Calculated properties

According to a mean-field microkinetic model on optB88-vdW//rev-vdW-DF2 (worse than guessing on published processes), thermal ALD of Ir on Ir(111) from Ir(hfac)(CO)2, then O2 (doses: 10 Pa for 2 s then 100 Pa for 10 s, with 5 s purges, hfac: hexafluoroacetylacetonate) (remark: this model missed its lab check; the model has no sink for the precursor's carbon, so any that stays limits growth; self-limited growth) has a net Ir GPC at 300 °C of 2.3 atoms/nm².